formula; space group; system; method; result; measured
MgRh2Ga; Fm-3m; -; DFT (r2SCAN); "shear modulus 93 GPa; Young's modulus 236 GPa"; -
MgNiIr5CdB2; Cmmm; -; DFT (r2SCAN); "largest atomic moment 0.87 μB; magnetisation 0.00 T; size of the spin polarisation at Fermi level 0.00 %; lead of parallel spins over the best other order -8.2 meV per magnetic atom"; -
In2SbP; I-42d; -; hybrid DFT (HSE06); theoretical least direct gap 0.76 eV; -
KGd(CO3)2; R-3; (10-14) surface; DFT (r2SCAN); surface energy 0.4 J/m²; -
EuNi2As2; P4/nmm; -; DFT (r2SCAN); volume 17 Å³ per atom; -
Cu4MgY; F-43m, #216; -; DFT (r2SCAN); "shear modulus 50 GPa; Young's modulus 128 GPa"; -
inverse spinel Al2NiO4; P4122, #91; -; r²SCAN+U; theoretical least direct gap 4.40 eV; -
Ni2Sr2BN3; P4/mmm, #123; neutral nitrogen-site vacancy; DFT (r2SCAN); change of the net moment by a vacancy -4.01 μB; -
CsAgZn12Al2; P321; -; r²SCAN+rVV10; volume 18 Å³ per atom; -
SnTiZn2N4; Pmn21, #31; -; hybrid DFT (HSE06); "theoretical least direct gap 3.19 eV; theoretical band gap with spin-orbit coupling 3.10 eV"; -
TaRu2O6; Cmmm, #65; -; DFT (r2SCAN); theoretical band gap 0.0 eV; -
Al7W17Ti8; Fm-3m, #225; -; DFT (r2SCAN); magnetic moment 0.0 μB per atom; -
NaLaTi2O6; C2/m; (011) surface; DFT (r2SCAN); surface energy 1.2 J/m²; -
Te2SO7; Pmn21; -; hybrid DFT (HSE06); "theoretical least direct gap 5.01 eV; theoretical band gap with spin-orbit coupling 4.77 eV"; -
Pr22Ca3C8Br40; P-1, #2; -; r²SCAN+rVV10; formation energy -1.8 eV per atom; -
TiZr2Si2; P4/mbm, #127; -; DFT (r2SCAN); theoretical band gap 0.0 eV; -
Mn4Mg35GeO40; Cm, #8; -; r²SCAN+U; bulk modulus 159 GPa; -
Ni3Th3Sb4; R3m, #160; -; hybrid DFT (HSE06); "theoretical least direct gap 0.70 eV; theoretical band gap with spin-orbit coupling 0.12 eV"; -
Pd2IrTi2; I4/mmm, #139; -; DFT (r2SCAN); theoretical band gap 0.0 eV; -
PtIrNi2; P4/mmm, #123; (103) slab; DFT (r2SCAN); work function 5.0 eV; -
Ag24OS7Br8; P-1, #2; (010) slab; DFT (r2SCAN); surface energy 0.1 J/m²; -
cubic CaF2; -; -; hybrid DFT (HSE06); theoretical band gap 9.5 eV; band gap = 12.0 eV (fluorite)
Sr3GdB3O9; R-3, #148; -; hybrid DFT (HSE06); "theoretical least direct gap 5.96 eV; density 4.60 g/cm³; energy above competing phases 16 meV/atom"; -
Sn4Nb6Hf4MgC8; P2/m, #10; compare: mixture; DFT (LDA); "volume in LDA 14.82 Å³ per atom; formation energy in LDA -0.667 eV per atom"; -